Computed values

r2SCAN+rVV10 with HSE06 band edges predicts that Im-3m iron(110) deposited on Pnma yttrium scandate (001) (remark: this method failed a lab check: a barrier's change between two metals on one substrate) has an electron injection barrier of 2.10 eV and a hole injection barrier of 4.20 eV. r2SCAN+rVV10 with HSE06 band edges predicts that a film of ruthenium aluminide (110) on scheelite-structured YLF(112) has an electron injection barrier of 3.83 eV. r2SCAN+rVV10 with HSE06 band edges gives P4/nmm HfSiS(001) deposited on Fm-3m barium sulfide (100) (remark: this method failed a lab check: a barrier's change between two metals on one substrate) an electron injection barrier of 2.32 eV and a hole injection barrier of 0.744 eV. r2SCAN+rVV10 with HSE06 band edges gives Fm-3m iridium(111) deposited on P42/mnm germanium dioxide (100) (remark: this method failed a lab check: a barrier's change between two metals on one substrate) an electron injection barrier of 0.701 eV and a hole injection barrier of 3.05 eV. r2SCAN+rVV10 with HSE06 band edges gives P63/m Nb3Se4(10-10) deposited on P-31m calcium metaantimonate (10-11) (remark: this method failed a lab check: a barrier's change between two metals on one substrate) an electron injection barrier of 1.20 eV and a hole injection barrier of 3.61 eV. r2SCAN+rVV10 with HSE06 band edges predicts that Td-MoTe2/ML gallium telluride (remark: this method failed a lab check: a barrier's change between two contacts, against spectra) has an electron injection barrier of 1.25 eV and a hole injection barrier of 0.874 eV. r2SCAN+rVV10 with HSE06 band edges gives Pm-3m FeCo(110) on Pnma CaZrO3(100), fit 2 (remark: this method failed a lab check: a barrier's change between two metals on one substrate) an electron injection barrier of 1.29 eV and a hole injection barrier of 4.35 eV. r2SCAN+rVV10 with HSE06 band edges predicts that Fm-3m gold(111) deposited on P-3m1 SrMg2Sb2(0001) (remark: this method failed a lab check: a barrier's change between two metals on one substrate) has an electron injection barrier of 0.715 eV and a hole injection barrier of 0.579 eV.